Computed values

At the DFT-HSE06 level, TiGe (F-43m) (on the lattice of SnGe) shows a computed min. direct gap of 0.910 eV.

At the DFT-HSE06 level, monoclinic tin tungsten oxide (SnWO5) (Pm, no. 6) ((001)-plane biaxial strain: +1.6%, cell clamped out of plane) shows a computed min. direct gap of 2.399 eV.